Simulation summary

HSE06 hybrid DFT predicts that W_Ga accompanied by added H near the interface of an a-SiO2 layer on a-InGaZnO4 (model #2) (2.5 Å into the amorphous InGaZnO4 from interface 1) (remark: one site in one model; shallow levels aren't counted; the passivant doesn't stay bonded at the defect; includes a wider rearrangement of the stack; its depth differs with its charge) has a lowest-formation-energy charge state across the whole amorphous InGaZnO4 band gap of 4 e.
r2SCAN meta-GGA gives interstitial hydrogen near the interface between amorphous Al2O3 and the underlying amorphous InGaZnO4 (1.7 Å into the amorphous InGaZnO4 from interface 2, bonded to 1 O at charge +1, bonded to 1 In at charge -1) (remark: one site in one model; shallow levels aren't counted) a lowest-formation-energy charge state across the whole amorphous InGaZnO4 band gap of 1 e.